A15 Nb3Ir, Si_Ir, 25% Si-doped; r2SCAN; DOS near EF (about ±0.4 eV): 0.797 states/eV per atom
orthorhombic Sc-Hf-Zr compound ScHfZr6 [Amm2, No. 38], v_Hf^0, 32-atom supercell; PBEsol; DOS near EF (about ±0.4 eV): 1.115 states/eV per atom
monoclinic La6Rh10Pt2Ga3As9 [C2, No. 5], close dopant pair; PBEsol; DOS near EF (about ±0.4 eV): 0.609 states/eV per atom
Sr2Ga6Al7Si [Immm], close pair; r2SCAN+SOC; DOS near EF (about ±0.4 eV): 0.271 states/eV per atom
tetragonal Hf-Mo-W-Pb compound Hf8MoW3Pb4 [I4/mmm, No. 139]; r2SCAN; DOS near EF (about ±0.4 eV): 0.460 states/eV per atom; E_mix (ref. Hf2MoPb and Hf2WPb, both P4/mmm): -0.166 meV/atom
trigonal SnSi15 (tin silicide) [P3m1, No. 156], Si_i^0, 64-atom supercell; r2SCAN (remark: doubtful: a label or description may not fit the structure that was computed); DOS near EF (about ±0.4 eV): 0.084 states/eV per atom
MgZr4InC2 [P-6m2], neutral Mg-on-Zr antisite (site 2 of 2), 32-atom cell; r2SCAN+SOC; DOS near EF (about ±0.4 eV): 0.488 states/eV per atom
trigonal Hf-Co-Zn compound Hf3Co2Zn3 [P31m, No. 157]; TM; DOS near EF (about ±0.4 eV): 0.682 states/eV per atom
orthorhombic Cu2Ta3NbSb6 (copper tantalum niobium antimonide) [Fmm2, No. 42]; WC; DOS near EF (about ±0.4 eV): 0.544 states/eV per atom
Ba4Ca5 [I4/mmm]; r2SCAN; DOS near EF (about ±0.4 eV): 1.445 states/eV per atom
tetragonal Pt5AgSi (platinum silver silicide) [P4/mmm, No. 123], As_Si, 1 out of 4; optB88-vdW; DOS near EF (about ±0.4 eV): 0.728 states/eV per atom
tetragonal SrMo2Si2C [P4/mmm, No. 123], P_C, 1 out of 4; vdW-DF3-opt2; DOS near EF (about ±0.4 eV): 0.526 states/eV per atom